First-principles data

We ran PET-OMAD-S (machine-learned potential) on B2 HgLa and found that its energy of formation is -0.66 eV per atom.
We ran MS2 on neutral copper on the aluminum site (Cu$_{Al}$) in copper aluminum ditelluride (#166) (28-site supercell) and found that its density of states within about 0.4 eV of the Fermi level is 0.433 states/eV per atom.
We ran MACE-MPA-0 (machine-learned potential) on GeO$_4$Ti (#47) and found that its bulk modulus is 189 GPa.
When a 2D sheet of ordered InTe$_{0.5}$Se$_{0.5}$ (#8) (2 layers thick) is calculated with rev-vdW-DF2, the ionization potential is 5.47 eV.
When rock-salt manganese(II) oxide(110) (t$_{film}$ = 9.4 Å) is calculated with GGA-PBE (remark: not the ground state), the density of states within about 0.2 eV of the Fermi level is 0.573 states/eV per atom, the spin polarisation near the Fermi level is 19.39 % and the largest spin moment on one atom is 4.357 μB.
We ran r²SCAN on substitutional cadmium on the indium site (Cd$_{In}$) (next to 3 As and 1 Sb) in AlAsInSb (#156) (sublattice concentration 1/9) (remark: doubtful) and found that its substitution energy is 0.26 eV.
We ran MACE-MPA-0 (machine-learned potential) on the (11-20) surface of GeSiCSn (R3m) (5.6 Å film) and found that its surface energy is 0.96 J/m².
When a neutral vacancy on the cobalt sublattice (V$_{Co}$) (next to 8 Co and 4 Fe) in FeCo$_4$ intermetallic (#139) (25-site supercell) is calculated with GGA-PBE, the density of states within about 0.4 eV of the Fermi level is 1.126 states/eV per atom, the spin polarisation near the Fermi level is -61.04 %, the net spin moment of the cell is 44.1 μB and the largest spin moment on one atom is 2.603 μB.
When GeSSeSn (#26) is calculated with GLLB-SC, the mean electron mass is 0.32 electron masses.
When a neutral vacancy on the aluminum sublattice (V$_{Al}$) (next to 12 Al) in CuAl$_3$ intermetallic (#164) (36-site supercell) is calculated with GGA-PBEsol, the density of states within about 0.4 eV of the Fermi level is 0.369 states/eV per atom.
We ran MACE-MPA-0 (machine-learned potential) on scandium tantalate(100) (#65) (t$_{film}$ = 13.4 Å) and found that its surface energy is 1.48 J/m².
We ran HSE06@PBE on Na2PtH6 (Fm-3m) and found that its calculated band gap is 4.48 eV.
When a (001)-cut slab of iron (ca. 14 Å thick) is calculated with r²SCAN, the net moment is 2.68 μB per atom.
When CuIInP(11-20) (#160) (t$_{film}$ = 6.2 Å) is calculated with HSE06+D4, the calculated band gap is 1.46 eV.
We ran GGA-PBEsol on a neutral native tantalum interstitial (Ta$_{i}$) in Li$_2$BaTa$_2$O$_7$ (lithium barium tantalum oxide) (#139) (relative to the pure elements, supercell of 24 atoms) and found that its defect formation energy is 2.33 eV.
When ordered W$_{0.5}$Mo$_{0.5}$N (#194) is calculated with LDA, the density of states within about 0.4 eV of the Fermi level is 0.391 states/eV per atom.
We ran LDA on the (11-20) surface of SnGeSTe (R3m) (4.2 Å film) and found that its electron affinity is 4.07 eV.
When a 2D sheet of chromium oxybromide (#59) (2 layers thick) is calculated with rev-vdW-DF2, the electron affinity is 4.94 eV.
When a neutral vacancy on the bismuth sublattice (V$_{Bi}$) in half-Heusler BiCoZr (relative to the pure elements, supercell of 24 atoms) is calculated with MACE-MPA-0 (machine-learned potential), the defect formation energy is 3.68 eV.
When a neutral Al-site vacancy (VAl) (6-fold site) in monoclinic InGaAl₂O₆ (Cm) (calculated in a cell of 30 atoms) is calculated with GGA-PBE, the net spin moment of the cell is 3 μB and the largest spin moment on one atom is 0.664 μB.
We ran HSE06@PBE on a sheet of HfZrS4 (C2/m) (1 layer) and found that its electron affinity is 4.86 eV.
We ran LDA on a 2D sheet of ordered Cd$_{0.5}$Zn$_{0.5}$Cl$_2$ (#12) (1L) and found that its ionization potential is 8.05 eV.
When the (10-10) surface of wurtzite BP (P63mc) (11.0 Å film) is calculated with HSE06@PBE, the ionization potential is 5.38 eV.
When Bi substituting for Ge in GeSiO4 (P21/c) (1 in 8) is calculated with GGA-PBE, the net spin moment of the cell is 0.997 μB and the largest spin moment on one atom is 0.136 μB.
When AsCrP(100) (#12) (t$_{film}$ = 10.9 Å) is calculated with GGA-PBE (remark: doubtful), the work function is 4.49 eV.
When a neutral Al interstitial in hcp Al (P63/mmc) (72-atom cell, from the pure elements) is calculated with PW91 (remark: doubtful: it includes the strain energy of another functional's geometry), the defect formation energy is 2.63 eV.
When a (110) slab of LiBi intermetallic (#123) (t$_{film}$ = 14.2 Å) is calculated with r²SCAN+D3(BJ), the density of states within about 0.2 eV of the Fermi level is 0.397 states/eV per atom.
When substitutional arsenic on the tellurium site (As$_{Te}$) in MoSe$_3$TeW (#156) (sublattice concentration 1/4) is calculated with LAK, the calculated widest gap near the Fermi level is 0.761 eV and the calculated gap between filled and empty levels is 0.000 eV.
When a 2D sheet of MoSeTe is calculated with GGA-PBEsol (remark: doubtful: it includes the strain energy of another functional's geometry), the energy of mixing from MoTe2 and MoSe2 as such sheets is 11.85 meV/atom.
When KMnS$_2$ (potassium manganese sulfide) (#15) is calculated with LDA (remark: doubtful: it includes the strain energy of another functional's geometry), the energy of formation is -0.92 eV per atom.
When the (110) surface of zinc-blende CdTe (F-43m) (4.7 Å film) is calculated with GGA-PBE, the electron affinity is 3.46 eV. Measurements on CdTe (F-43m) find an electron affinity of 4.28 eV (p-type).
We ran HSE06@PBE on wurtzite aluminum antimonide(11-20) (t$_{film}$ = 10.9 Å) and found that its calculated band gap is 1.62 eV. As measured, bulk AlSb (phase not stated) has a band gap of 1.6 eV (indirect, conduction minimum at X).